First-principles data

Within r2SCANh, LaY3H6 (space group R-3m) is found to have a heat of formation of -0.70 eV atom⁻¹.
The (10-1) face of MoMnC (molybdenum manganese carbide) (space group P2/m) was studied in DFT-r2SCAN, where its γ$_{surf}$ equals 2.84 J m-2.
Within DFT-r2SCAN, Hg$_{2}$Ti$_{4}$N$_{3}$ (mercury titanium nitride) (space group R-3m) is found to have a compression modulus of 171 GPa.
NiSn$_{2}$Te$_{3}$ (nickel tin telluride) (space group P4/mmm) was studied in r2SCAN+rVV10 (remark: the magnetic order is undecided), where its largest site-resolved magnetic moment equals 0.52 μ_B, its magnetisation μ$_{0M}$ equals 0.00 T, its absolute value of the spin polarization at E$_{F}$ equals 0.00 % and its energy change from FM to the most stable non-FM ordering equals -3 meV per magnetic atom.
MoNi$_{2}$Si$_{2}$ (molybdenum nickel silicide) (space group Pbcm) was studied in PET-MAD, harmonic, on a structure that the potential relaxed and DFT didn't, where its lowest Γ-point optical phonon frequency from a machine-learned potential (negative if imaginary) equals -90 cm-1, its highest Γ-point phonon frequency without LO-TO splitting (machine-learning potential) equals 535 cm-1, its phonon ω$_{min}$ over cell-doubling q (ML potential, < 0 if imaginary) equals -94 cm-1, its wavenumber of the largest imaginary mode from a machine-learned force field (written as negative, 0 if absent) equals -94 cm-1 and its maximum phonon frequency (machine-learning potential) equals 535 cm-1.
Cu$_{2}$Au$_{4}$O$_{3}$ (copper gold oxide) (space group Pm) was studied in DFT-r2SCAN (remark: the magnetic order is undecided), where its largest site-resolved magnetic moment equals 0.97 μ_B, its magnetisation μ$_{0M}$ equals 0.17 T and its absolute value of the spin polarization at E$_{F}$ equals 3 %.
The (001) surface of Zr6Ta2WTc7C8 (space group Pmm2) was studied in DFT-r2SCAN, where its γ$_{surf}$ equals 1.69 J m-2.
B$_{2}$F$_{5}$O$_{2}$Sb (space group P-1) was studied in DFT-HSE06, where its calculated smallest direct band-gap energy E$_{g}$,dir equals 6.66 eV.
Y7B (space group P21) was studied in DFT-r2SCAN, where its atomic volume equals 30.9 Å^3/atom.
Within r2SCAN+rVV10, WBi$_{3}$ intermetallic (space group Pmma) is found to have an atomic volume of 29.2 Å^3/atom.
Within r2SCAN+U, LuCuCo$_{2}$O$_{4}$ (lutetium copper cobalt oxide) (space group P-3m1) is found to have a compression modulus of 137 GPa.
NiPtSi$_{2}$ (nickel platinum silicide) (space group P2$_{1}$/m) was studied in DFT-r2SCAN, where its G-modulus equals 86 GPa and its E-modulus equals 224 GPa.